Computed values

Mg3Ru2PtSn3(10-10) in #189, slab thickness = 12.9 Å
functional: BEEF-vdW
remark: doubtful
electronic DOS in a window of about ±0.2 eV centered on the Fermi energy: 0.558 states/eV per atom

TiTaW6 in P4/mmm
functional: r2SCAN meta-GGA
electronic DOS in a window of about ±0.4 eV centered on the Fermi energy: 0.587 states/eV per atom

Sc4Ge3 in I-43d
functional: PET-OMAD-S (machine-learned potential)
G_VRH: 49.56 GPa
E_VRH: 123.6 GPa
single-crystal elastic constant C11: 174.2 GPa
single-crystal elastic constant C12: 35.12 GPa
single-crystal elastic constant C44: 39.40 GPa
VRH Poisson's ratio: 0.247

Cd3Zn2S2Te3(11-20) in #160, slab thickness = 8.5 Å
functional: HSE12s
calculated bandgap energy: 2.38 eV